Compound & System & Method & Remark & Result \\
\hline
β-Si₃N₄(10-10) with 4.5 × 10¹⁴ NH₂/cm² and 4.5 × 10¹⁴ NH/cm² & etch step (*N)SiF3 + H2O(g) → *NH + SiF3(OH)(g) (H2O breaking the last Si-N back bond; once the site has reacted with 2 HF; the site also has a dative bond to *NH2), 1.32 nm² surface cell & r2SCAN+rVV10 & not checked against measurements & adsorption energy before reaction (negative if bound) -0.65 eV; reaction energy (from the separated reactants to the separated products) -0.05 eV \\
(2×1) Si(100) with one chlorine atom chemisorbed on each atom of the surface dimers & etch step (*Si)2(*SiCl)SiCl + H2O(g) → (*Si)2SiCl(OH) + *SiHCl (H2O breaking the Si-Si dimer bond), 1.18 nm² surface cell & HSE06-D3(BJ)//r2SCAN+rVV10 & not checked against measurements & adsorption energy before reaction (negative if bound) -0.31 eV \\